Simulation summary

r²SCAN gives annealed fcc Cu(100) surface with 7.8 randomly deposited O atoms per nm² (sample-averaged (N = 2), 102 Å² surface area per cell) a mean length of the Cu–O bonds joining the added atoms to the substrate of 1.92 Å.